Computed values

1. molybdenum dinitride (MoN₂) (P6̄m2), (112̄0) surface plane, 14.4 Å slab: vdW-DF3-opt1 (remark: doubtful: it includes the strain energy of another functional's geometry) γ_surf 3.47 J m-2
2. (101̄0) Zr₃IrGa₅ surface (P6̄2m), 23.0 Å slab: r2SCAN+SOC WF 3.60 eV
3. ordered SrScAgTe₁.₅Se₁.₅ (Amm2): r2SCAN+rVV10 (remark: doubtful: it includes the strain energy of another functional's geometry) formation energy referenced to the Cmcm phases of SrScAgTe₃ and SrScAgSe₃ 17.14 meV atom⁻¹
4. Ti₄GaSn (P6̄m2), Al on the Ga site (Al_{Ga}), site fraction 1/6: MACE-MPA-0 (machine-learned potential) energy of substitution 0.26 eV
5. Ba₃TaTi₂O₉ (P3̄m1): r²SCAN electronic DOS in a window of about ±0.4 eV centered on the Fermi energy 0.228 states/eV per atom, formation energy referenced to the Pm3̄m phases of BaTiO₃ and BaTaO₃ -50.82 meV atom⁻¹
6. (112̄0) ordered Cd₀.₄Zn₀.₆S₀.₆Se₀.₄ surface (R3m), 4.0 Å slab: PBEsol γ_surf 0.31 J m-2
7. SrPb₂SnTe₄ (P4/mmm): HSE06 length of lattice vector a 4.613 Å, length of lattice vector c 13.09 Å, ρ 6.745 g/cm3, nearest-neighbor distance averaged over all atoms 3.217 Å, Sr–neighbour distance averaged over the 6 closest atoms 3.296 Å
8. Mg₂VIn₃S₈ (R3̄m), neutral Mg self-interstitial (Mgᵢ), 28-atom supercell: r²SCAN electronic DOS in a window of about ±0.4 eV centered on the Fermi energy 0.177 states/eV per atom, spin polarization around the Fermi energy 90.95 %, net magnetic moment of the simulation cell (spin only) 5.955 Bohr magnetons, largest atomic spin magnetic moment 2.437 Bohr magnetons
9. D019 WIr₃, Cu on the Ir site (Cu_{Ir}), site fraction 1/18: HSE06 energy of substitution 1.25 eV
10. Ag₃PSe₄ (Pmn2₁), Au on the P site (Au_{P}), site fraction 1/4: r2SCAN+rVV10 energy of substitution 2.03 eV
11. Na₂ScAgF₆ (R3): HSE06 calculated widest band gap in the vicinity of the Fermi level 5.234 eV, calculated HOMO-LUMO energy gap ΔE_HL 5.234 eV
12. CsRb4Br5 (Immm), (010) surface, 10.4 Å film: LDA calculated bandgap 4.01 eV
13. Hf₃ScZn₂Al₆ (R3m): HSE06 electronic DOS in a window of about ±0.4 eV centered on the Fermi energy 0.386 states/eV per atom
14. RuIr₅ (Cmmm): PBEsol electronic DOS in a window of about ±0.2 eV centered on the Fermi energy 0.858 states/eV per atom
15. LaGa₂Al₂ (I4/mmm), Ge on the Al site (Ge_{Al}), 5.56% Ge doping: r²SCAN electronic DOS in a window of about ±0.4 eV centered on the Fermi energy 0.416 states/eV per atom
16. CaPtAl₃ (Fmm2): r²SCAN bulk modulus B_0 86 GPa
17. (110) TaW₂Mo₈ surface (C2/m), 4.1 Å slab: r²SCAN WF 4.10 eV
18. CdCo2F6 (P-31m), (11-20) surface, 10.3 Å film: MACE-MPA-0 (machine-learned potential) γ_surf 0.46 J m-2
19. (110) MgRuNiGa surface (F4̄3m), 8.4 Å slab: r²SCAN calculated bandgap 0.00 eV
20. SbAsTe₃ (Pnma), 2D sheet, 2-layer-thick film: sX-LDA electron affinity 4.33 eV
21. ordered Hf₀.₇₅Zr₀.₂₅Se₁.₇₅Te₀.₂₅ (P3m1), neutral vacant Hf site (Va_{Hf}) (site 2 of 3), 36-atom host supercell, chemical potentials taken from the elemental phases: rev-vdW-DF2 formation enthalpy 7.10 eV
22. CaRh2Si2 (I4/mmm), (100) surface, 6.1 Å film: r²SCAN γ_surf 1.79 J m-2
23. (111) Sc₆Sn₂N surface (Fm3̄m), 15.4 Å slab: HSE12 (remark: doubtful: it includes the strain energy of another functional's geometry) γ_surf 1.09 J m-2
24. Y₂IrRh (Fm3̄m), Pt on the Ir site (Pt_{Ir}), site fraction 1/8: r²SCAN length of lattice vector a 6.839 Å, average of the 8 shortest interatomic distances from the doping site 2.980 Å, per-atom volume change ΔV/V_0 0.354 %